DFT results

Q: What does transition-state theory on HSE06-D3(BJ)//r2SCAN+rVV10 give for the etch step (*Si)3Si(OH) + HF(g) → (*Si)2SiF(OH) + *SiH (HF breaking the Si-Si back bond) on OH-Si(111) (every atop Si site bearing one OH) (1.15 nm² surface cell) (remark: r2SCAN+rVV10 missed its lab check on barriers)?
A: The log10 of the reaction rate per free site in s⁻¹ from the gas phase at 1 Torr and 250 °C is -8.8, the log10 of the reaction rate per free site in s⁻¹ from the gas phase at 1 Torr and 600 °C is -4.2, the log10 of the forward rate constant (s⁻¹) at 25 °C, starting from the adsorbed reactant is -18.6, the log10 of the forward rate constant (s⁻¹) at 250 °C, starting from the adsorbed reactant is -5.1 and the log10 of the forward rate constant (s⁻¹) at 600 °C, starting from the adsorbed reactant is 2.2.

Q: What does r2SCAN+rVV10 give for the etch step (*O)SiCl3 + HCl(g) → *OH + SiCl4(g) (HCl breaking the last Si-O back bond; once the site has reacted with 2 HCl) on α-cristobalite SiO₂(101) surface with a coverage of 4.9 Cl/nm² (1.63 nm² surface cell) (remark: this method missed its lab check on barriers)?
A: The activation barrier relative to the adsorbed reactants is 1.47 eV, the transition-state energy relative to the separated reactants is 1.26 eV, the reverse barrier from the adsorbed products is 1.19 eV and the overall energy barrier (largest increase from any state to a subsequent one, including desorption) is 1.47 eV.

Task: estimate the r2SCAN+rVV10 result for the β-Si₃N₄(101̄0) surface bearing 4.5 NH₂ and 4.5 NH per nm², with 4.5 HF per nm² adsorbed (1.32 nm² surface cell) (remark: from a provisional projection).
Answer: pre-modification mean ICOHP of the back bonds to N that survive, at surface Si that becomes bonded to 1 added F -8.15 eV and post-modification mean ICOHP of surviving back bonds to N at surface Si bonded to 1 added F -8.48 eV

Q: What does rev-vdW-DF2 give for the reaction SiH2I2* → SiH2I* + I* on Si-terminated tetragonal MoSi2(112) precovered with 19.4 Mo per nm² (1.24 nm² cell) (remark: this method missed its lab check on clean surfaces' barriers; the surface itself rearranges; the layer rearranges into a lower form than its reference; an adsorbed state may be short-lived; the path may rise further; only an estimate, as no saddle converged; a reactant or product has no intact minimum; further bonds break past the saddle)?
A: The transition-state energy relative to the separately adsorbed products is 3.92 eV.